Simulation summary

Gd2S3-type Sc2O3 (Pnma) / r2SCAN+D3(BJ)-ATM (remark: doubtful: it includes the strain energy of another functional's geometry) / formation energy: -3.77 eV per atom; vs measured: Sc2O3 (Ia-3): formation enthalpy = -1906.7 kJ/mol (298 K)
CaYS2 (R-3m, #166) / GGA-PBEsol / formation energy: -2.18 eV per atom
MoB3 (C2/m) / GGA-PBEsol / formation energy: -0.28 eV per atom
ordered ZrGe0.25Sn0.75 (P-43m, #215) / TM / formation energy: 0.61 eV per atom
TiTaGe (P4/nmm, #129) / mBEEF / formation energy: -0.42 eV per atom
ordered Mg0.25Cd0.75Te (I-42m, #121) / LDA (remark: doubtful: it includes the strain energy of another functional's geometry) / formation energy: -0.45 eV per atom
TiAgGa2 (P4/mmm) / rSCAN / formation energy: -0.30 eV per atom
Zr2NTe (P6_3/mmc, #194) / r2SCAN+SOC / formation energy: -1.32 eV per atom
TaRu3 (Pm-3m, #221) / PET-OMat-S (machine-learned potential) / formation energy: -0.18 eV per atom
ordered Sn0.5Ge0.25Si0.25 (Cm, #8) / WC / formation energy: 0.15 eV per atom
V3S2 (I4/mmm, #139) / HSE06+D3(BJ) (remark: doubtful: it relaxed to a cell whose proportions differ from the given one's by over 8%) / formation energy: -0.94 eV per atom
BaMgAu2 (R-3m, #166) / r²SCAN / formation energy: -0.71 eV per atom
V4GaGeC2 (P-6m2, #187) / r²SCAN / formation energy: -0.59 eV per atom
BaIn4Ge2Si (P4/mmm) / HSE (remark: doubtful: it includes the strain energy of another functional's geometry) / formation energy: -0.07 eV per atom
LaCo2B2 (Fddd, #70) / GGA-PBEsol / formation energy: -0.48 eV per atom
CdY3N (Pmmm, #47) / optPBE-vdW / formation energy: -0.86 eV per atom
Ti5Pd (Cmmm, #65) / r2SCAN+rVV10 / formation energy: -0.18 eV per atom
Ca2HgO2Cl2 (C2/m) / MACE-MPA-0+D3(BJ) (machine-learned potential) / formation energy: -2.28 eV per atom
CuAlS2 (P-4m2) / HSE (remark: doubtful: it includes the strain energy of another functional's geometry) / formation energy: -0.96 eV per atom
ordered In0.75Ga0.25N (P-43m, #215) / MACE-MPA-0 (machine-learned potential) / formation energy: -0.07 eV per atom
ZnSb2 (Pna2_1, #33) / PET-MAD-S 1.6 (machine-learned potential) / formation energy: -0.07 eV per atom
CdZn2Ga (P4/mmm, #123) / vdW-DF3-opt1 / formation energy: 0.09 eV per atom
BiYO3 (R-3, #148) / r2SCAN+D3(BJ) / formation energy: -2.57 eV per atom
AuAgF6 (R-3) / WC (remark: doubtful: it relaxed to a cell whose proportions differ from the given one's by over 8%) / formation energy: -1.12 eV per atom